Task: estimate the LDA result for Ba in Im-3m (+3% equibiaxial strain in (001)).
Answer: electronic DOS in a window of about ±0.2 eV centered on the Fermi energy 1.253 states/eV per atom, mean Fermi speed 3.960 10⁵ m/s, strain energy per atom 4.053 meV per atom and average of the two in-plane principal stresses (tension taken as positive) 0.383 GPa

Task: estimate the PBEsol result for ordered AlSi0.25Ge0.75P in Cm (+2% equibiaxial strain in (001)).
Answer: atomic volume 21.7 Å^3/atom

Task: estimate the LDA result for Sc3IrGa5 in P-62m.
Answer: atomic volume 16.5 Å^3/atom

Task: estimate the rSCAN result for orthorhombic PtGe.
Answer: electronic DOS in a window of about ±0.4 eV centered on the Fermi energy 0.259 states/eV per atom